Calculated properties

[r²SCAN] amorphous InGaZnO4 of low density (5.24 g/cm³), O atom (neighbours Ga at 2.01 Å (which has 5 O), Zn at 2.07 Å (5 O), In at 2.16 Å (4 O), In at 2.35 Å (6 O); 2.1 Å from the defect) at an O vacancy (charge +1; the missing O was bonded to 2 In and 1 Ga; nearest metals In at 1.9 Å, In at 2.0 Å, Ga at 2.1 Å, Ga at 2.9 Å and In at 3.5 Å) (remark: not checked against measurements; a learned potential made the glass; this form is never the stable one in HSE06): isotropic ¹⁷O hyperfine coupling = -86.0 MHz, principal ¹⁷O hyperfine value (smallest in size) = -70.0 MHz, principal ¹⁷O hyperfine value (middle in size) = -70.0 MHz, principal ¹⁷O hyperfine value (largest in size) = -118 MHz